Within r2SCAN on r2SCAN+rVV10 geometries, a surface Ru atom (bonded to 9 Ru, and to O of the adsorbate; 1.1 Å below the adsorbate-free surface's top heavy atom; one of 2 alike) beside adsorbed atomic O on O-precovered Ru(0001) (0.25 ML, hcp sites, 2×2) (coverage 0.99 per nm²) (remark: a bond of the surface opens) is found to have a ground-state Bader charge of Ru of 0.24 e, a Bader charge on Ru in the core-hole state, including the charge of the hole of -0.07 e and a CLS_max − CLS_min for Ru 3d5/2 over like atoms (initial state) of 0.06 eV.